Computed values

| Crystal | Space group | Functional | Computed band-gap energy [eV] |
|---|---|---|---|
| WSeTe | P-6m2 | HSE06@PBE | 1.08 |